{"compound": "intermetallic CoRuZnGa", "space_group": "#119", "method": "r2SCAN", "energy width ΔE of the hyperbolic window [eV]": 0.00, "average imaginary part of the interband relative permittivity (800–2500 nm)": 33}
{"compound": "intermetallic La5AgGa4", "space_group": "#123", "method": "r2SCAN", "energy width ΔE of the hyperbolic window [eV]": 0.00, "average imaginary part of the interband relative permittivity (800–2500 nm)": 43}
{"compound": "intermetallic CuZn5", "space_group": "#38", "method": "r2SCAN", "energy width ΔE of the hyperbolic window [eV]": 0.00, "average imaginary part of the interband relative permittivity (800–2500 nm)": 16}
{"compound": "zirconium niobium carbide (ZrNb3C4)", "space_group": "#166", "method": "r2SCAN", "energy width ΔE of the hyperbolic window [eV]": 0.00, "average imaginary part of the interband relative permittivity (800–2500 nm)": 25}
{"compound": "intermetallic Ni6GaAl2", "space_group": "#164", "method": "r2SCAN", "energy width ΔE of the hyperbolic window [eV]": 0.00, "average imaginary part of the interband relative permittivity (800–2500 nm)": 31}
{"compound": "CaLa2YS4", "space_group": "P2/m", "method": "r2SCAN", "energy width ΔE of the hyperbolic window [eV]": 0.00, "average imaginary part of the interband relative permittivity (800–2500 nm)": 10}
{"compound": "copper ditelluride", "space_group": "#58", "method": "r²SCAN+rVV10", "energy width ΔE of the hyperbolic window [eV]": 0.00, "average imaginary part of the interband relative permittivity (800–2500 nm)": 19}
{"compound": "calcium palladium germanide (Ca2Pd3Ge2)", "space_group": "#12", "method": "r2SCAN", "energy width ΔE of the hyperbolic window [eV]": 0.27, "average imaginary part of the interband relative permittivity (800–2500 nm)": 35}